Computed values

compound & symmetry & method & remark & magnetization M [μB/atom] \\
\hline
As4Ni8TmZr & Cmmm & r²SCAN & 4f moments left out & 0.00 \\
CuRh2O4 & I41/amd & r²SCAN & - & 0.14 \\
AgCu2Sc3 & P4/mmm & r2SCAN+rVV10 & - & 0.00 \\
GeTe4Zn2 & I-42m & r2SCAN+rVV10 & - & 0.00 \\
Bi2MnRhSb & Cmmm & r2SCAN+rVV10 & - & 0.00 \\
Ni2PrSb2 & P4/nmm & r²SCAN & 4f moments left out & 0.00 \\
Co6AlGe & P4/mmm & PBEsol & - & 0.97 \\
kappa-phase Hf9NiW4 & - & r²SCAN & - & 0.00 \\